GeSb2S2Te2 (R3m); r2SCAN+rVV10 (remark: doubtful: it includes the strain energy of another functional's geometry); formation energy: 0.03 eV/atom
Pb2MgF6 (P-3m1); PET-MAD-S 1.6 (machine-learned potential); formation energy: -2.89 eV/atom
Mo3RuCN3 (P3m1); PBEsol; formation energy: -0.22 eV/atom
HfZr (P-6m2); PBE; formation energy: 0.00 eV/atom
YSiGeNbS8 (I-4m2); MACE-MPA-0 (machine-learned potential); formation energy: -0.76 eV/atom
TaMoN2 (P-3m1); PET-OMat-S (machine-learned potential); formation energy: -0.72 eV/atom
CaPbSn2Se6 (P4/mmm); LAK (remark: doubtful: it includes the strain energy of another functional's geometry); formation energy: -0.24 eV/atom
SbB3N4 (P-6m2); r2SCAN+rVV10 (remark: doubtful: it includes the strain energy of another functional's geometry); formation energy: 1.06 eV/atom
Ni4SiGe (P-6m2); MACE-MPA-0 (machine-learned potential); formation energy: -0.38 eV/atom
Cd2MnZnS4 (Cm); MACE-MPA-0 (machine-learned potential); formation energy: -0.66 eV/atom
ScAl3B2N6 (Cm); PBEsol; formation energy: -0.99 eV/atom
Sn3N4 (I-43d); PET-OMAD-S+D3(BJ) (machine-learned potential); formation energy: 0.10 eV/atom
TlBi (R-3m); PBEsol; formation energy: 0.03 eV/atom
SnSi7 (Cm); PBEsol; formation energy: 0.08 eV/atom
Sn3Si4C5Ge2 (Cm); PBE; formation energy: 0.39 eV/atom
CuNiSn2 (P-3m1); PBE; formation energy: -0.15 eV/atom
Na4PNCl2 (P3m1); PBE+D3 (remark: doubtful: it includes the strain energy of another functional's geometry); formation energy: -1.03 eV/atom
PbAs2Nb2O9 (I4/mmm); MACE-MPA-0 (machine-learned potential); formation energy: -1.90 eV/atom
TiMoC2 (Pmm2); SevenNet-l3i5 (machine-learned potential); formation energy: -0.27 eV/atom
AgCo2Sn (F-43m); PBEsol; formation energy: 0.33 eV/atom
Sn2SSe3 (P-6m2); optB88-vdW (remark: doubtful: it includes the strain energy of another functional's geometry); formation energy: -0.13 eV/atom
Hf2Ti3SiCN3 (Imm2); PBEsol; formation energy: -1.27 eV/atom
chromium tribromide (CrBr3), atomically thin sheet; SevenNet-0 (machine-learned potential); formation energy: -0.97 eV/atom
BiSbTe2 (P3m1); PBE+D3(BJ); formation energy: -0.15 eV/atom